gas-phase reaction BiCl2(OSiMe3) → BiCl2 + OSiMe3 | PBE0-D3(BJ) | Bi-O bond length to the leaving ligand in the reactant: 2.010 Å | summed Wiberg-Mayer bond order to the departing ligand: 0.80 | relaxed force constant of the bond that breaks: 318 N/m | QTAIM charge of the leaving ligand in the reactant: -0.58 e | ΔE<sub>elec</sub> for dissociation into unrelaxed fragments: 345 kJ/mol